{"compound": "Zr4NbN4(1 0 0) surface", "space_group": "#87", "system": "7.1 Å film", "method": "r²SCAN", "work function [eV]": 2.42}
{"compound": "wurtzite BP", "system": "neutral phosphorus self-interstitial, 36-atom cell, B-rich", "method": "PBEsol+D3(BJ)", "remark": "doubtful: it includes the strain energy of another functional's geometry", "formation energy [eV]": 7.83}
{"compound": "SiC2N4", "space_group": "#224", "method": "GGA-PBEsol", "elastic constant C11 [GPa]": 106.6, "elastic constant C12 [GPa]": 107.2, "elastic constant C44 [GPa]": -0.86}
{"compound": "BeCu2SiTe4", "space_group": "#121", "system": "bismuth substitutional on tellurium, 1 in 16", "method": "r²SCAN+D4", "remark": "doubtful", "substitution energy [eV]": 1.24}